Simulation summary

DFT-r2SCAN run on AsMnSe (No. 14) finished: magnetic moment = 1.33 Bohr magnetons per atom